Task: estimate the GGA-PBE result for a Vac$_{P}^{×}$ center (next to 1 Al, 2 Ga and 1 In) in In$_{2}$Ga$_{2}$AlP$_{5}$ in Cm, no. 8 (30-site supercell) (remark: doubtful).
Answer: net spin magnetic moment per cell 0.332 μB and maximum local spin moment 0.030 μB

Task: estimate the PBE+D3(BJ) result for a neutral S vacancy (site 1 of 3) in W2S3Se in Pmm2 (24-atom cell).
Answer: average outward breathing displacement of the defect's nearest neighbours -0.046 Å and maximum change in position of a host atom 0.078 Å

Task: estimate the PW91 result for ScCuSi in P-62m, no. 189.
Answer: density of states within about 0.2 eV of the Fermi energy 0.194 states/eV per atom

Q: What does DFT-LDA give for an Al$_{Si}$ center (site 9 of 9) in CSi$_{3}$ in Pm, no. 6 (1 in every 18 substituted)?
A: The density of states within about 0.4 eV of the Fermi energy is 0.124 states/eV per atom.

Q: What does LDA+SOC give for a sheet of PtS2 in P-3m1 (2 layers)?
A: The E$_{vac}$ − E$_{CBM}$ is 4.97 eV.

Task: estimate the RPBE result for a Ti$_{2}$CoAl$_{3}$(110) slab in P4mm, no. 99 (film thickness 8.2 Å).
Answer: WF 4.02 eV

Task: estimate the PET-OMAD-S (machine-learned potential) result for P substituting for Ge (site 2 of 3) in Si2CGe in P3m1 (1 in 9).
Answer: ΔE$_{sub}$ -0.99 eV

Task: estimate the rSCAN result for a B$_{As}^{×}$ center (site 2 of 2) in B$_{5}$N$_{3}$As$_{2}$ in R3m, no. 160 (supercell size: 40 atoms, reference: pure elements) (remark: doubtful: it includes the strain energy of another functional's geometry).
Answer: energy of formation -2.79 eV